Simulation summary

At the MS2 level, CsPbBrCl2 (Pmn21) shows a hole effective mass (harmonic mean over directions) of 1.686 m0.
At the GLLB-SC level, Al2 Ga1 In1 P4 (Cm) shows a hole effective mass (harmonic mean over directions) of 0.394 m0.
According to PBE+D3(BJ), a two-dimensional crystal of Pt1 S2 Se2 Sn1 (P2/m) (1 ML) has a hole effective mass (harmonic mean over directions) of 0.517 m0.
According to DFT (PBEsol), ordered Cs0.25Rb0.75H (Pm-3m) has a hole effective mass (harmonic mean over directions) of 0.718 m0, an isotropic shear modulus μ (Hill approximation) of 8.55 GPa, a VRH-averaged elastic modulus E of 20.68 GPa, a largest normal-mode wavenumber at the simulation cell's Brillouin-zone center of 596.7 1/cm, a mixing energy relative to RbH and CsH in the Fm-3m structure of 9.328 meV per atom and a VRH Poisson's ratio of 0.209.
According to DFT (PBE), BaPCl (Cc) has a hole effective mass (harmonic mean over directions) of 1.104 m0.
According to PBE+D3(BJ), a sheet of Cd2I3Cl (R-3m) (2 layers) (remark: doubtful) has a hole effective mass (harmonic mean over directions) of 0.590 m0.
According to mBJ, CdSnSiGeO7 (P1) (remark: doubtful) has a hole effective mass (harmonic mean over directions) of 2.381 m0.
At the r2SCAN+rVV10 level, a two-dimensional crystal of O1 Tl2 (R-3m) (thickness of 2 layers) (remark: doubtful) shows a hole effective mass (harmonic mean over directions) of 0.512 m0.
At the DFT (PBEsol) level, Ag2 Cl4 Li1 Na1 (Pmm2) shows a hole effective mass (harmonic mean over directions) of 1.212 m0, an isotropic shear modulus μ (Hill approximation) of 12.26 GPa, a VRH-averaged elastic modulus E of 33.34 GPa, a largest normal-mode wavenumber at the simulation cell's Brillouin-zone center of 231.1 1/cm, a mixing energy relative to NaAgCl2 and LiAgCl2 in the Pmmn structure of 9.697 meV per atom and a VRH Poisson's ratio of 0.360.
According to PBEsol+D3, a two-dimensional crystal of ordered SnS0.5Se1.5 (Cm) (1 ML) has a hole effective mass (harmonic mean over directions) of 0.386 m0.
According to rVV10, Cl1 F4 Ge4 N1 (Cm) (remark: doubtful) has a hole effective mass (harmonic mean over directions) of 1.527 m0.
According to DFT (PBE), Ge1 S8 Si1 Sn2 (C2) has a hole effective mass (harmonic mean over directions) of 0.984 m0 and a mixing energy relative to SiGe3S8 and Sn3SiS8 in the C2 structure of -7.168 meV per atom.
At the DFT-LDA level, 2H-WSSe shows a hole effective mass (harmonic mean over directions) of 0.683 m0.
At the DFT (PBEsol) level, PbHfSi3O9 (P-6c2) shows a hole effective mass (harmonic mean over directions) of 1.117 m0.
According to PBE+D3(BJ), ordered GaTe0.5Se0.5 (P-3m1) has a hole effective mass (harmonic mean over directions) of 0.130 m0.
At the DFT-LDA level, C1 O1 S1 Si2 (Cc) (remark: doubtful) shows a hole effective mass (harmonic mean over directions) of 2.049 m0.